Simulation summary

compound	symmetry	system	method	shortest oxygen-carbon distance [Å]	shortest oxygen-niobium distance [Å]	O offset from the nearest ideal C position [Å]	O jump distance [Å]
NbC	Fm-3m, cubic	O_i diffusion, kick-out configuration with O in place of C at the energy minimum, taken at the highest saddle for 3D migration, with 4 C and 3 Nb around O	r²SCAN	1.80	2.05	1.54	1.00